Computed values

anatase TiO2 with 1 Pb for Ti and 2 Ta for Ti in 8 formula units, lowest arrangement found, stress-free, space group P2, the ideal anatase cell's axes a ≤ b by PBEsol on r²SCAN+rVV10 geometries (remark: this method missed its lab check) → ε_∞ along a 5.98, relative permittivity at optical frequencies for E ∥ b 5.98, c-axis electronic dielectric constant 5.50
TiO₂/SiO₂ superlattice (rutile phase, (100) stacking), alternating 5 and 1 cation planes, zero stress, space group P2/m, ideal rutile axes by LDA (remark: the same calculation in PBEsol on the r2SCAN+rVV10 structure missed its lab check) → ε_∞ along a 6.52, relative permittivity at optical frequencies for E ∥ b 6.56, c-axis electronic dielectric constant 8.14
rutile TiO2, (111) film at +3% biaxial strain, space group Cc, the ideal rutile cell's axes a ≤ b by LDA (remark: the same calculation in PBEsol on the r2SCAN+rVV10 structure missed its lab check) → ε_∞ along a 6.94, relative permittivity at optical frequencies for E ∥ b 6.94, c-axis electronic dielectric constant 8.71
SrSnO₃ with the perovskite structure, (001) epilayer with -1% biaxial strain, sp. gr. P21/m, pseudocubic a ≤ b by LDA (remark: the same calculation in PBEsol on the r2SCAN+rVV10 structure missed its lab check) → ε_∞ along a 4.32, relative permittivity at optical frequencies for E ∥ b 4.31, c-axis electronic dielectric constant 4.36
CaTiO₃ with the perovskite structure, (110) film clamped to the lattice of SrRuO3, space group Pna21, pseudocubic axes a ≤ b by LDA (remark: the same calculation in PBEsol on the r2SCAN+rVV10 structure missed its lab check) → ε_∞ along a 6.25, relative permittivity at optical frequencies for E ∥ b 6.25, c-axis electronic dielectric constant 5.89
rutile TiO₂ with 1 La_Ti and 1 H_i per 8-f.u. cell, lowest-energy configuration in the search, zero-stress geometry, symmetry P1, a ≤ b along the parent rutile axes by GGA-PBEsol (remark: the same calculation in PBEsol on the r2SCAN+rVV10 structure missed its lab check; the rutile cell is partly reconstructed) → ε_∞ along a 5.45, relative permittivity at optical frequencies for E ∥ b 5.60, c-axis electronic dielectric constant 6.44
TiO₂ in the rutile structure with Ti partially replaced by La and W (2 and 1, respectively, in 8 formula units), lowest-energy configuration in the search, zero-stress geometry, symmetry P1, a ≤ b along the parent rutile axes by PBEsol on r²SCAN+rVV10 geometries (remark: this method missed its lab check; the rutile cell is partly reconstructed) → ε_∞ along a 5.04, relative permittivity at optical frequencies for E ∥ b 4.96, c-axis electronic dielectric constant 5.30
rutile-structured TiO₂, (101) film strained 25% of the way to the lattice of SnO2, space group P1, the ideal rutile cell's axes by GGA-PBEsol (remark: the same calculation in PBEsol on the r2SCAN+rVV10 structure missed its lab check; its symmetry isn't settled) → ε_∞ along a 7.02, relative permittivity at optical frequencies for E ∥ b 7.02, c-axis electronic dielectric constant 8.69
SrHfO₃ with the perovskite structure, (111)-oriented film under +2% biaxial strain, space group P21/c, pseudocubic setting with a ≤ b ≤ c by LDA (remark: the same calculation in PBEsol on the r2SCAN+rVV10 structure missed its lab check) → ε_∞ along a 4.47, relative permittivity at optical frequencies for E ∥ b 4.47, c-axis electronic dielectric constant 4.45
NdScO₃ with the perovskite structure, Pnma (No. 62), unstressed, pseudo-cubic axes ordered a ≤ b ≤ c by PBEsol on r²SCAN+rVV10 geometries (remark: this method missed its lab check) → ε_∞ along a 4.81, relative permittivity at optical frequencies for E ∥ b 5.04, c-axis electronic dielectric constant 5.04
SrHfO₃ (perovskite, 8 f.u. cell, 4 Ba in place of Sr), zero-stress SQS, single configuration, sp. gr. Pmm2, pseudocubic c ≥ b ≥ a by PBEsol on r²SCAN+rVV10 geometries (remark: this method missed its lab check) → ε_∞ along a 4.57, relative permittivity at optical frequencies for E ∥ b 4.57, c-axis electronic dielectric constant 4.63
rutile TiO₂ supercell (8 formula units) containing 1 oxygen vacancy and 2 Al substituting for Ti, most stable configuration found, (110)-oriented film at 50% of the strain needed to lattice-match MoO₂, Cm symmetry, axes of the ideal rutile cell (a ≤ b) by LDA (remark: the same calculation in PBEsol on the r2SCAN+rVV10 structure missed its lab check) → ε_∞ along a 5.62, relative permittivity at optical frequencies for E ∥ b 5.62, c-axis electronic dielectric constant 6.65
anatase TiO₂ co-doped with 1 La and 1 Sb on Ti sites per 8 formula units, stress-free P1 structure, lowest-energy arrangement identified, parent anatase axes, a ≤ b by PBEsol on r²SCAN+rVV10 geometries (remark: this method missed its lab check) → ε_∞ along a 5.67, relative permittivity at optical frequencies for E ∥ b 5.57, c-axis electronic dielectric constant 5.25
CaZrO₃ with the perovskite structure, (001) film at +3% biaxial strain, space group Cc, pseudocubic axes a ≤ b by PBEsol on r²SCAN+rVV10 geometries (remark: this method missed its lab check) → ε_∞ along a 4.54, relative permittivity at optical frequencies for E ∥ b 4.54, c-axis electronic dielectric constant 4.52
rutile TiO₂ supercell (8 formula units) with 1 B substituting for Ti and 1 F for O, lowest-energy configuration in the search, zero-stress geometry, symmetry P1, a ≤ b along the parent rutile axes by GGA-PBEsol (remark: the same calculation in PBEsol on the r2SCAN+rVV10 structure missed its lab check) → ε_∞ along a 6.11, relative permittivity at optical frequencies for E ∥ b 6.05, c-axis electronic dielectric constant 7.23
TiO₂ in the rutile structure with Ti partially replaced by Nd and Ta (1 and 1, respectively, in 8 formula units), lowest-energy configuration in the search, zero-stress geometry, symmetry P1, a ≤ b along the parent rutile axes by PBEsol on r²SCAN+rVV10 geometries (remark: this method missed its lab check; functionals give different forms of the rutile cell) → ε_∞ along a 6.05, relative permittivity at optical frequencies for E ∥ b 6.02, c-axis electronic dielectric constant 7.05